Simulation summary

r²SCAN run on ZrMoTi2Si4 (space group Pm) finished: average distance from the Mo site to its 7 nearest neighbors = 2.600 Å